4H-SiC (space group P63mc), Al on Si's site next to F on C's site, 4H polytype, charge +1, spin 1/2, on the hexagonal site of Si and the quasi-cubic site of C, about Cs symmetry, nucleus: Si with 4 C at 1.87 to 1.89 Å, 3.08 Å from the atom with the most spin | DD-PBE0 on HSE06 geometries (remark: this charge is never the stable one; the isotropic part lacks core polarization) | isotropic ²⁹Si hyperfine coupling a: -25.5 MHz | axial ²⁹Si hyperfine coupling b (A∥ = a + 2b): -0.67 MHz
gas-phase abstraction Ru(CH2CHCH2)2(cod) + CH3 → Ru(cyclo[CH2CH2CHCHCH2CHCHCH])(CH2CHCH2)2 + CH4, cod: 1,5-cyclooctadiene | ωB97X-D3(BJ) | C-H distance (reacting bond in the first reactant): 1.11 Å | C-H Mayer bond order (reacting bond in the first reactant): 0.94 | Hirshfeld charge on the Ru in the first reactant: 0.40 e | Hirshfeld charge on the C at the reaction site in the first reactant: -0.08 e
aqueous conversion of [Pb(C3H4N2)2(H2O)2]²⁺ (distorted seesaw, singlet, ligand bound by 2 ring N, protonated at ring N ×2) to [Pb(C3H4N2)2(H2O)3]²⁺ (square pyramidal, singlet, ligand bound by 2 ring N, protonated at ring N ×2), balanced by liquid water; ligand, in any protonation state: imidazole | ωB97M-V/SMD//B3LYP-D4 with no outer waters (remark: not checked against measurements) | standard Gibbs energy change at 25 °C: 4.3 kJ/mol
Si-rich a-SiN:H with 13 at.% H (Si52N56H16 model), reaction Si-H + NH3 → Si-NH2 + H2 of one molecule with one Si-H bond, at one 1.49 Å bond picked for a low product, with the attacked Si bonded to 1 H, 2 N and 1 Si, and the leaving H to 1 Si | r2SCAN on r2SCAN+rVV10 geometries (remark: barely checked against measurements; the glass is a bond-switching model; probably about 0.2 eV too low, to judge by coupled cluster on molecules) | transition-state energy (relative to the free gas and the empty glass): 1.00 eV | activation barrier (from the molecule's lowest state beside the bond): 1.21 eV
the gas-phase protolysis TiH3Br + H2 → TiH4 + HBr | ωB97X-D3(BJ) | Ti-Br distance (reacting bond in the first reactant): 2.31 Å | Ti-Br Mayer bond order (reacting bond in the first reactant): 1.13 | Hirshfeld charge on the Ti in the first reactant: 0.49 e | H-H distance (reacting bond in the second reactant): 0.76 Å | H-H Mayer bond order (reacting bond in the second reactant): 1.00
hafnium silicate (space group #141), Mn interstitial | DD-RSH-CAM | distance from the Mn atom to its nearest neighbour, O (charge -3): 2.02 Å
unsupported (101) nanosheet comprising 6 cationic layers of t-ZrO2 (P42/nmc), bare, 1 Al_Zr + 1 F_O per 45 Å² cell in the first subsurface cation layer, hkl on a = 3.6, b = 3.6, c = 5.2 Å | one-shot HSE06 on r2SCAN+rVV10 orbitals and geometries (remark: not checked against measurements) | solution energy (taking up corundum and HF and giving off monoclinic ZrO2 and H2O): -0.072 eV per Al
Al3Hf intermetallic (space group #139), 0.2 at% Al above stoichiometry, D0_22 (tI8) polymorph | r2SCAN + transition-state theory with r2SCAN vibrations (remark: this method missed its lab check on diffusion in compounds; a lower path may exist) | Arrhenius activation energy at 300 °C of the net-transport (not tracer) diffusivity of whole formula units (in the basal plane): 3.36 eV | log10 of the net-transport (not tracer) diffusivity of whole formula units in cm²/s at 100 °C (in the basal plane): -47.5 | log10 of the net-transport (not tracer) diffusivity of whole formula units in cm²/s at 300 °C (in the basal plane): -31.8 | log10 of the net-transport (not tracer) diffusivity of whole formula units in cm²/s at 400 °C (in the basal plane): -27.4 | prefactor of the net-transport (not tracer) diffusivity of whole formula units (in the basal plane): 0.005 cm²/s | activation volume of the net-transport (not tracer) diffusivity of whole formula units (in the basal plane): 0.81 atomic volumes
dissociation of adsorbed Ta(CH3OH)(CH3O)(NH2) to adsorbed Ta(CH3O)(NH2) and CH3OH on N-terminated ε-TaN(10-11) | harmonic transition-state theory on rev-vdW-DF2 (remark: this method missed its lab check on barriers) | log10 of the forward rate constant in s⁻¹ (200 °C): 7.8 | log10 of the forward rate constant in s⁻¹ (300 °C): 8.9 | log10 of the forward rate constant in s⁻¹ (400 °C): 9.8 | log10 of the backward rate constant in s⁻¹ (300 °C, per site at unit coverages): 4.7
rock salt magnesium oxide, Co-for-Mg substitution, spin magnetic moments of 2 and 3 μB in charge states +1 and 0, respectively, metastable in charge state +1 | HISS (remark: a lower electronic state was found; such values missed their lab check) | emission width at 0 K (electron capture at charge +1): 0.85 eV
amorphous Ga-Zn oxide (Ga:Zn = 2:1), O atom (bonded to 3 Ga at 1.85 to 1.89 Å), defect-free, quenched sample 6 | HSE06 on r2SCAN geometries (remark: such values missed their lab check; a learned potential made the glass) | quadrupole coupling C_Q of ¹⁷O: 6.06 MHz
pristine β-Si3N4(0001), surface N atom (bonded to 2 Si, and to Si of the adsorbate; 0.2 Å below the adsorbate-free surface's top heavy atom) beside reacted SiHCl3 (split into Cl2HSi (on N and Si) and Cl (on Si)), θ = 0.67 nm⁻² | r2SCAN+rVV10 (remark: the surface is metastable, as it has a lower form; other products may be lower) | shortest bond length N-Si: 1.75 Å | longest bond length N-Si: 1.77 Å | bond length N-Si (to the adsorbate): 1.70 Å
amorphous In-Ga oxide (In:Ga = 1:5), O atom (neighbours Ga at 1.80 Å (which has 4 O), Ga at 1.93 Å (5 O), Ga at 1.93 Å (4 O); 3.21 Å from the defect) at interstitial H (charge -1; as H on metal; nearest metals Ga at 1.5 Å, Ga at 2.3 Å, Ga at 2.9 Å, Ga at 3.3 Å and In at 3.4 Å) | DFT (r2SCAN) (remark: such values missed their lab check; a learned potential made the glass; usually not the lowest form at this charge) | quadrupole coupling C_Q of ¹⁷O: 5.37 MHz | field-gradient asymmetry η: 0.81
hydroxylated anatase-phase TiO2 (001), terminal OH site density 4.7 per nm², reaction O-H* + SiH2Cl2 → O-SiH2Cl* + HCl (first ligand exchange), A = 1.28 nm² per surface cell | r2SCAN+rVV10 (remark: not checked against measurements; other bonds change too) | reaction energy (from the separated reactants to the separated products): 0.11 eV
hydroxylated rutile SnO2(110), with 4.7 terminal OH and 4.7 bridging OH per nm², O atom (in C2H8NOSn; bonded to H and Sn) of the adsorbed product of the step (O)2Sn(NMe2)2* + H2O → (O)2Sn(NMe2)(OH)* + HNMe2 (earlier: Sn(NMe2)4 binds at O-H and loses NMe2 as HNMe2, then the grafted group loses NMe2 as HNMe2 to another O-H), coverage 0.78 per nm² | HSE06 ΔSCF on r2SCAN+rVV10 geometries (remark: its lab check passed, but had no case like this; one NMe2 had taken a further hydrogen beforehand, which the equation doesn't show; the product may have lower forms) | core-level O 1s binding energy (from the vacuum level of the adsorbate-free surface, calibrated to one measured line): 537.05 eV | core-level O 1s binding-energy shift (relative to the substrate's own line): 1.01 eV
amorphous oxide with a metal composition of In:Ga:Zn = 1:3:2, O atom (bonded to 1 In, 1 Ga and 2 Zn at 1.83 to 2.16 Å), melt-quench model no. 6, without defects | DFT (r2SCAN) (remark: such values missed their lab check; a learned potential made the glass) | quadrupole coupling C_Q of ¹⁷O: -2.35 MHz | field-gradient asymmetry η: 0.75